orthorhombic TiZrPbCaO6 [Aem2] | LDA+U (remark: doubtful) | electron effective mass m*: 0.81 m0
ordered Sb2Se2.5S0.5, 2D sheet, +1.6% uniaxial strain in its plane, at right angles to a shortest lattice vector | DFT-PBEsol | electron effective mass m*: 0.25 m0
monoclinic AlGa4InP6 [Cm], +0.5% biaxial strain in the (100) plane | DFT-PBEsol (remark: doubtful) | electron effective mass m*: 0.23 m0
GeZrO3 [Amm2], on the lattice of GeSnO3 | PW91 | electron effective mass m*: 0.55 m0
orthorhombic Zr2PbSnO6 [Pmm2], +1.5% uniaxial strain along [010] | DFT-PBE | electron effective mass m*: 0.37 m0
monoclinic ordered Sn0.5Si0.5O2 [P2_1], at 4.5 GPa | RPBE+D3 | electron effective mass m*: 0.49 m0
hexagonal ordered W0.5Mo0.5Te2 [P-6m2] | rev-vdW-DF2 | electron effective mass m*: 0.46 m0
zinc-blende GaAs [F-43m], -2% biaxial strain in the (001) plane | DFT-PBE (remark: doubtful: the gap is so narrow that the bands may be inverted) | electron effective mass m*: 0.02 m0 [measured: unstrained GaAs (zincblende, F-43m): electron mass 0.068 m_e (300 K)]
rhombohedral LaSbSc2O6 [R32], at 16 GPa | DFT-PBEsol | electron effective mass m*: 0.37 m0
monoclinic Ti2ZrHfS8 [P2/m] | optB88-vdW (remark: doubtful) | electron effective mass m*: 0.74 m0
rhombohedral ordered GaP0.6As0.4 [R3m], +2.4% biaxial strain in the (0001) plane, other dimensions held | DFT-PBE | electron effective mass m*: 0.04 m0
Mg4SSeTe2 [Imm2] | DFT-PBE | electron effective mass m*: 0.27 m0
tetragonal Sn3CdO4 [P4mm] | optB88-vdW (remark: doubtful) | electron effective mass m*: 1.15 m0
NaNbSe2 [P63/mmc], +2.4% biaxial strain in the (0001) plane | DFT-PBE | electron effective mass m*: 0.60 m0
orthorhombic ordered W0.25Mo0.75Te2 [Imm2], +1% uniaxial strain along [100], other dimensions held | DFT-PBE (remark: doubtful: the k-points may have missed a band edge, or a crossing of bands) | electron effective mass m*: 0.51 m0
tetragonal AlScO3 [I4/mcm], at 4 GPa | WC | electron effective mass m*: 1.14 m0